[r2SCAN] Hf3Zr3AlBi2 in P-62m, neutral Zr-on-Bi antisite, 27-atom cell: D(E) averaged from about 0.4 eV below to about 0.4 eV above EF = 0.599 states/eV per atom
[rev-vdW-DF2] Pd2Si in P31m, As substituting for Pd (4-fold site), 1 in 18: D(E) averaged from about 0.4 eV below to about 0.4 eV above EF = 0.233 states/eV per atom
[LDA] Y4AlS3 in Cmmm: D(E) averaged from about 0.4 eV below to about 0.4 eV above EF = 0.381 states/eV per atom
[rVV10] HfTaSnS6 in P3m1, Se substituting for S (site 3 of 6), 1 in 24: D(E) averaged from about 0.4 eV below to about 0.4 eV above EF = 0.259 states/eV per atom